Compound  Symmetry  Case  Theory  Calculated band gap [eV]  lab value
Ti4CoAg8Al3  P4/mmm  at 8 GPa  PBEsol+DMFT  0.00  -
cubic InN  -  under 10 GPa  WC  0.00  InN (zincblende, F-43m) at ambient pressure: band gap 0.61 eV (direct)
Ta<sub>3</sub>V<sub>2</sub>Si<sub>4</sub>  P2<sub>1</sub>/c, #14  -  LDA  0.00  -
C6H2F4  P21/c  at 2 GPa  DD-RSH-CAM  6.92  -
Cd<sub>3</sub>GeS<sub>3</sub>Te  Amm2, #38  biaxial ε<sub>∥</sub> = -4.5%, (001) plane  HSE06  1.48  -
NpLi<sub>3</sub>S<sub>4</sub>  Pmmm, #47  -  HSE06  0.00  -
Pb4Ge3Sn  Cmm2  -  HSE06  0.00  -
fluorite-type PbO<sub>2</sub>  -  under 3 GPa  rSCAN  0.00  PbO2 (β, P42/mnm) at ambient pressure: optical gap 1.7 eV
Mn<sub>4</sub>MgSe<sub>2</sub>Te<sub>3</sub>  I-4m2, #119  spin-restricted  HSE06  0.00  -
NiB2O4  C2/c  spins 90° spiral  HSE06  5.20  -
Np  P4/nmm, #129  biaxial ε<sub>∥</sub> = +3%, (001) plane  HSE06  0.00  unstrained Np (β, P4/nmm): band gap 0 eV (metallic, no gap)
IrRuGa<sub>2</sub>  Fm-3m, #225  -  HSE06  0.00  -